First-principles data

| Crystal | System | Method | Remark | Result |
|---|---|---|---|---|
| amorphous SiO<sub>2</sub> surface with an OH density of 4.1 nm⁻² | reaction O-[C5H13O2Si]* + Hf(MeCp)2Me(OMe) → O-Hf(MeCp)2(OMe)* + [C5H13O2Si]Me (Hf(MeCp)2Me(OMe) = methoxo(methyl)bis(methylcyclopentadienyl)hafnium) at a full inhibitor layer of trimethoxy(propyl)silane (bound by Si(nPr)(OMe)3 + H* → SiC5H13O2* + CH4O; 2.8 per nm²), slab cell with a surface area of 1.45 nm² | rev-vdW-DF2//r²SCAN+rVV10 | not checked against measurements; from a constrained structure, not a true saddle; one patch of a glass that a learned potential made; the slab has a lower form | transition-state level, with the zero of energy at the separated reactants 3.35 eV; transition-state energy relative to the adsorbed state 4.01 eV |
| pristine Ru(0001) | reaction [C4H7O]* + HfCp(NMe2)3 → NMe2* + [C4H7O]Hf(C5H5)(NMe2)2* (HfCp(NMe2)3 = (cyclopentadienyl)tris(dimethylamido)hafnium) at a full inhibitor layer of butanal (bound by butanal → C4H7O* + ½ H2; 3.8 per nm²), slab cell with a surface area of 1.57 nm² | optB88-vdW//r²SCAN+rVV10 | not checked against measurements; an unconfirmed saddle | transition-state level, with the zero of energy at the separated reactants 1.86 eV; transition-state energy relative to the adsorbed state 2.82 eV |
| pristine Cu(111) | reaction [CH3S]* + Ru(tmm)(CO)3 → [CH3S]Ru(tmm)(CO)2* + CO (Ru(tmm)(CO)3 = tricarbonyl(trimethylenemethane)ruthenium) at a full inhibitor layer of methanethiol (bound by MeSH → CH3S* + ½ H2; 6.1 per nm²), slab cell with a surface area of 1.48 nm² | r²SCAN+rVV10 | not checked against measurements; an unconfirmed saddle | transition-state level, with the zero of energy at the separated reactants 1.51 eV; transition-state energy relative to the adsorbed state 2.01 eV |
| amorphous Al<sub>2</sub>O<sub>3</sub> surface with an OH density of 7.2 nm⁻² | reaction [C4H4N]* + MoCl5 → Cl* + [C4H4N]MoCl4 at a full inhibitor layer of pyrrole (bound by pyrrole + OH* → C4H4N* + H2O; 2.7 per nm²), less one molecule per cell,, slab cell with a surface area of 1.11 nm² | rev-vdW-DF2//r²SCAN+rVV10 | not checked against measurements; from a constrained structure, not a true saddle; one patch of a glass that a learned potential made; the slab has a lower form | transition-state level, with the zero of energy at the separated reactants -0.85 eV; transition-state energy relative to the adsorbed state 0.63 eV |
| bare W(110) | reaction Hf(NMe2)4 → Hf(NMe2)3* + NMe2* (Hf(NMe2)4 = tetrakis(dimethylamido)hafnium) at a full inhibitor layer of HCOOH (bound by HCOOH → CHO2* + ½ H2; 7.4 per nm²), 1.48 nm² cell | optB88-vdW//r²SCAN+rVV10 | not checked against measurements; from a constrained structure, not a true saddle; the inhibitors move aside, over an unknown barrier | transition-state level, with the zero of energy at the separated reactants 2.46 eV; transition-state energy relative to the adsorbed state 3.74 eV; increase in TS energy caused by the inhibitor, relative to the uninhibited surface, each at its best site 5.42 eV |
| a-Si<sub>3</sub>N<sub>4</sub> with 4.3 NH<sub>2</sub>/nm² and 4.3 NH/nm² | reaction N-H* + RuO4 → N-RuO3(OH)*, slab cell with a surface area of 1.16 nm² | r²SCAN+rVV10 | this method missed its lab check on barriers; a lower path may exist; a spin crossing wasn't calculated; its edge-sharing tetrahedra may be unusually reactive; one patch of a glass that a learned potential made; the slab has a lower form | transition-state level, with the zero of energy at the separated reactants 0.21 eV |
| amorphous HfO<sub>2</sub> surface with an OH density of 6.7 nm⁻² | reaction O-H* + Hf(NMe2)4 → O-Hf(NMe2)3* + HNMe2 (Hf(NMe2)4 = tetrakis(dimethylamido)hafnium) at a full inhibitor layer of ethanethiol (bound by EtSH + OH* → C2H5S* + H2O; 3.3 per nm²), slab cell with a surface area of 1.19 nm² | ωB97M-V//r²SCAN+rVV10 | not checked against measurements; from a constrained structure, not a true saddle; one patch of a glass that a learned potential made | transition-state level, with the zero of energy at the separated reactants 0.08 eV; transition-state energy relative to the adsorbed state 1.08 eV; increase in TS energy caused by the inhibitor, relative to the uninhibited surface, each at its best site 2.21 eV |
| amorphous WO<sub>3</sub> with 4.1 OH/nm² (model of the native oxide on W) | reaction [C5H13O2Si]* + Ru(tmm)(CO)3 → [C5H13O2Si]Ru(tmm)(CO)2* + CO (Ru(tmm)(CO)3 = tricarbonyl(trimethylenemethane)ruthenium) at a full inhibitor layer of trimethoxy(propyl)silane (bound by Si(nPr)(OMe)3 + H* → SiC5H13O2* + CH4O; 2.0 per nm²), slab cell with a surface area of 1.46 nm² | HSE06-D3(BJ)//r²SCAN+rVV10 | not checked against measurements; an unconfirmed saddle; one patch of a glass that a learned potential made | transition-state level, with the zero of energy at the separated reactants 1.49 eV; transition-state energy relative to the adsorbed state 2.07 eV |
| amorphous Hf2Si2O5N2 | reaction Hf-O + H2O → Hf-OH + H-O of one molecule with one Hf-O bond, mean over 3 typical bonds | rev-vdW-DF2 on r²SCAN+rVV10 geometries | barely checked against measurements; a learned potential made the glass; probably about 0.2 eV too low, to judge by coupled cluster on molecules; the search is unsure in glasses with a metal; many such bonds gave no path; at some sites the attacked bond doesn't fully break; a higher saddle may lie on the way; at some sites a higher saddle may lie on the way | energy of the transition state with respect to the separated reactants (free molecule and glass) 1.18 eV |
| bare C54 TiSi<sub>2</sub>(001) surface | reaction [CH3O]* + Hf(NMe2)4 → NMe2* + [CH3O]Hf(NMe2)3 (Hf(NMe2)4 = tetrakis(dimethylamido)hafnium) at a full inhibitor layer of trimethoxy(propyl)silane (bound by Si(nPr)(OMe)3 → SiC5H13O2* + CH3O*; 1.3 per nm²), slab cell with a surface area of 1.57 nm² | rev-vdW-DF2//r²SCAN+rVV10 | not checked against measurements; a higher saddle may lie on the way; an unconfirmed saddle; the slab has a lower form | transition-state level, with the zero of energy at the separated reactants 0.53 eV; transition-state energy relative to the adsorbed state 1.21 eV |
| amorphous TiO<sub>2</sub> surface with an OH density of 4.1 nm⁻² | reaction O-H* + HfCl4 → O-HfCl3* + HCl at a full inhibitor layer of trimethoxy(propyl)silane (bound by Si(nPr)(OMe)3 + H* → SiC5H13O2* + CH4O; 2.0 per nm²), slab cell with a surface area of 1.46 nm² | optB88-vdW//r²SCAN+rVV10 | not checked against measurements; from a constrained structure, not a true saddle; one patch of a glass that a learned potential made; the top may be a constrained point on the way into the layer | transition-state level, with the zero of energy at the separated reactants -0.59 eV; increase in TS energy caused by the inhibitor, relative to the uninhibited surface, each at its best site 0.79 eV |
| amorphous Ta<sub>2</sub>O<sub>5</sub> surface with an OH density of 4.7 nm⁻² | reaction [C5H7O2]* + HfCl4 → Cl* + [C5H7O2]HfCl3* at a full inhibitor layer of acetylacetone (enol) (bound by Hacac + OH* → C5H7O2* + H2O; 3.1 per nm²), slab cell with a surface area of 1.27 nm² | HSE06-D3(BJ)//r²SCAN+rVV10 | not checked against measurements; from a constrained structure, not a true saddle; one patch of a glass that a learned potential made; the slab has a lower form; the top may be a constrained point on the way into the layer | transition-state level, with the zero of energy at the separated reactants -0.71 eV |
| Si<sub>40</sub>C<sub>44</sub>H<sub>60</sub> model of a-SiC:H at 42 at% H | reaction Si-H + HF → Si-F + H2 of one molecule with one Si-H bond, one representative 1.49 Å bond, attacked Si coordinated by 2 H and 2 C, leaving H by 1 Si | r²SCAN+rVV10 | barely checked against measurements; the glass is a bond-switching model; probably about 0.2 eV too low, to judge by coupled cluster on molecules | energy of the transition state with respect to the separated reactants (free molecule and glass) 1.27 eV; ΔE‡ relative to the molecule's lowest minimum beside the bond 1.70 eV |
| Si<sub>36</sub>N<sub>22</sub>C<sub>28</sub>H<sub>54</sub> model of a-SiCN:H at 39 at% H | reaction Si-N + H2S → Si-SH + H-N of one molecule with one Si-N bond, mean from a sample of 3 typical bonds | PBE0-D3(BJ) on r²SCAN+rVV10 geometries | barely checked against measurements; the glass is a bond-switching model; probably about 0.2 eV too low, to judge by coupled cluster on molecules; many such bonds gave no path; at some sites the attacked bond doesn't fully break; at some sites it includes a lasting rearrangement of the glass | energy of the transition state with respect to the separated reactants (free molecule and glass) 1.45 eV |
| borophosphosilicate glass (BPSG) with 3 B and 2 P atoms per 14 Si atoms (Si<sub>28</sub>B<sub>6</sub>P<sub>4</sub>O<sub>75</sub> cell) | reaction B-O + H2 → B-H + H-O of one molecule with one B-O bond, for one 1.37 Å bond taken as typical, with O (linking 1 B and 1 Si at 138°) displaced from the attacked B (3-fold coordinated by O) | PBE0-D3(BJ) on r²SCAN+rVV10 geometries | barely checked against measurements; the glass is a bond-switching model; probably about 0.2 eV too low, to judge by coupled cluster on molecules | energy of the transition state with respect to the separated reactants (free molecule and glass) 2.12 eV; ΔE‡ relative to the molecule's lowest minimum beside the bond 2.23 eV |
| amorphous SiOₓ with x = 1.5 (modelled as Si44O66) | reaction Si-O + H2O → Si-OH + H-O of one molecule with one Si-O bond, mean over 3 typical bonds | r²SCAN on r²SCAN+rVV10 geometries | barely checked against measurements; the glass is a bond-switching model; probably about 0.2 eV too low, to judge by coupled cluster on molecules; at some sites the attacked bond doesn't fully break; at some sites a higher saddle may lie on the way | energy of the transition state with respect to the separated reactants (free molecule and glass) 1.55 eV; ΔE‡ relative to the molecule's lowest minimum beside the bond 1.73 eV |